Simulation summary

DFT (PBEsol) run on Nb2Mn [I4/mmm] finished: density of electronic states g(E) within roughly 0.2 eV on either side of the Fermi level = 0.544 states/eV per atom, average electron speed at the Fermi level = 5.611 10⁵ m/s, G_VRH = 68.89 GPa, polycrystalline Young's modulus (Hill) = 186.8 GPa, c11 = 346.3 GPa, c12 = 158.3 GPa